Calculated properties

compound & space group & system & method & remark & formation energy E_f [eV] \\
\hline
HgZn7S6Se2 & P3m1 & neutral Se vacancy (site 2 of 2), 48-atom cell, from the pure elements & PBEsol+D3 & doubtful: it includes the strain energy of another functional's geometry & 4.3 \\
tetragonal Zr3ZnIn2 & P4/mmm & neutral hydrogen at an interstitial site (H_{i}), vs. pure elements, 24 atoms/cell & MACE-MPA-0 (machine-learned potential) & - & -0.1 \\
monoclinic K2Li3Br5 & C2/m & neutral fluorine at an interstitial site (F_{i}), vs. pure elements, 30 atoms/cell & HSE06 & doubtful: it includes the strain energy of another functional's geometry & -1.2 \\
trigonal Ba3Fe2BiO9 & P-3m1 & neutral bismuth-on-iron antisite defect (Bi_{Fe}), vs. pure elements, 30 atoms/cell & r2SCAN+rVV10 & doubtful: it includes the strain energy of another functional's geometry & 1.3 \\
orthorhombic Ta2WMo2 & Fmm2 & neutral tantalum-on-tungsten antisite defect (Ta_{W}), vs. pure elements, 35 atoms/cell & PBEsol & - & -0.1 \\
trigonal TiSn4S10 & P-3m1 & neutral titanium self-interstitial (Ti_{i}), vs. pure elements, 45 atoms/cell & HSE06+D3(BJ) & doubtful: it includes the strain energy of another functional's geometry & -1.1 \\
SrLa3Au4 & P4/mmm & neutral La vacancy (site 3 of 3), 32-atom cell, from the pure elements & PBEsol & - & 1.9 \\
trigonal TlMnAsI6 & P312 & neutral iodine vacancy defect (Vac_{I}), vs. pure elements, 27 atoms/cell & r2SCAN+rVV10 & doubtful: it includes the strain energy of another functional's geometry & 2.1 \\
trigonal Ti3ZnCN & P-3m1 & neutral boron at an interstitial site (B_{i}), vs. pure elements, 48 atoms/cell & HSE06 & doubtful: it includes the strain energy of another functional's geometry & -0.1 \\
orthorhombic MnFe5Pd2 & Pmmm & neutral palladium vacancy defect (Vac_{Pd}), vs. pure elements, 32 atoms/cell & MACE-MPA-0 (machine-learned potential) & - & 1.7 \\
rhombohedral Ba8AuAg3 & R-3m & neutral barium vacancy defect (Vac_{Ba}) (next to 2 Ag and 1 Au), vs. pure elements, 24 atoms/cell & HSE06 & doubtful: it includes the strain energy of another functional's geometry & 1.4 \\
rhombohedral Sc4RuInGa2 & R-3m & neutral ruthenium vacancy defect (Vac_{Ru}), vs. pure elements, 32 atoms/cell & SCAN+rVV10 & doubtful: it includes the strain energy of another functional's geometry & 1.6 \\
triclinic MgSc2VO6 & P1 & neutral oxygen vacancy defect (Va_{O}) (site 1 of 6), vs. pure elements, 30 atoms/cell & optPBE-vdW & doubtful: it includes the strain energy of another functional's geometry & 5.9 \\
cubic CaLaPt4 & F-43m & neutral calcium vacancy defect (Vac_{Ca}), vs. pure elements, 24 atoms/cell & HSE06 & doubtful: it includes the strain energy of another functional's geometry & 1.6 \\
orthorhombic Ba2AuCu & Pmc2_1 & neutral copper vacancy defect (Vac_{Cu}), vs. pure elements, 32 atoms/cell & r2SCAN & - & 0.1 \\
SrW2O6 & C2/m & neutral O vacancy (site 1 of 2), 27-atom cell, from the pure elements & optB88-vdW & doubtful: it includes the strain energy of another functional's geometry & 5.6 \\
GeSiO4 & P2221 & neutral O vacancy (next to 1 Ge and 1 Si), 24-atom cell, from the pure elements & PBEsol & - & 3.9 \\
trigonal CaPb2Te3 & P-3m1 & neutral calcium vacancy defect (Vac_{Ca}), vs. pure elements, 24 atoms/cell & MACE-MPA-0 (machine-learned potential) & - & 4.1 \\
Sn2Ge5Si & Pm & neutral Sn vacancy (next to 2 Ge and 2 Si), 32-atom cell, from the pure elements & r2SCAN & - & 3.3 \\
monoclinic CaNb3O8 & Cm & neutral niobium self-interstitial (Nb_{i}), vs. pure elements, 36 atoms/cell & HSE06 & doubtful: it includes the strain energy of another functional's geometry & 2.1 \\
tetragonal CeRu2P2 & I4/mmm & neutral ruthenium vacancy defect (Vac_{Ru}), vs. pure elements, 25 atoms/cell & LDA & doubtful: it includes the strain energy of another functional's geometry & 1.6 \\
CuMnTe2 & P-4m2 & neutral Cu-on-Mn antisite, 32-atom cell, from the pure elements & r2SCAN & - & 1.2 \\
rhombohedral La4Zr3O12 & R-3 & neutral lanthanum-on-zirconium antisite defect (La_{Zr}) (site 2 of 2), vs. pure elements, 38 atoms/cell & HSE06 & doubtful: it includes the strain energy of another functional's geometry & 4.5 \\
HgZn2SeTe2 & P1 & neutral Se vacancy (site 1 of 2), 24-atom cell, from the pure elements & PET-OMat-S (machine-learned potential) & - & 1.6 \\
tetragonal Y2TaPt9 & P4/mmm & neutral tantalum-on-platinum antisite defect (Ta_{Pt}) (site 4 of 4), vs. pure elements, 24 atoms/cell & r2SCAN & - & 1.5 \\
orthorhombic SrAg2Al5 & Immm & neutral aluminum vacancy defect (Vac_{Al}) (2-fold site), vs. pure elements, 32 atoms/cell & PET-OMAD-S (machine-learned potential) & - & 0.8 \\
tetragonal InAl8 & I4/mmm & neutral indium-on-aluminum antisite defect (In_{Al}) (next to 10 Al and 2 In), Al-rich case, periodic cell with 27 atoms & vdW-DF2 & - & -0.1 \\
TiTaCo2Al4 & Pmm2 & neutral Ti vacancy, 32-atom cell, from the pure elements & HSE06 & doubtful: it includes the strain energy of another functional's geometry & 3.8 \\
tetragonal Pd2CuSn & P4/mmm & neutral tin vacancy defect (Vac_{Sn}), vs. pure elements, 32 atoms/cell & HSE06 & doubtful: it includes the strain energy of another functional's geometry & 1.9 \\
hexagonal AgGa3Al & P6_3mc & neutral gallium vacancy defect (Vac_{Ga}) (next to 3 Ag and 9 Ga), vs. pure elements, 40 atoms/cell & HSE06 & doubtful: it includes the strain energy of another functional's geometry & 0.4 \\
fcc Zr & - & neutral zirconium self-interstitial (Zr_{i}), vs. pure elements, 27 atoms/cell & r2SCAN+SOC & doubtful: it includes the strain energy of another functional's geometry & 3.9 \\
tetragonal MgAu6 & P4/mmm & neutral magnesium vacancy defect (Vac_{Mg}), Mg-rich case, periodic cell with 28 atoms & vdW-DF-cx & doubtful: it includes the strain energy of another functional's geometry & 2.7 \\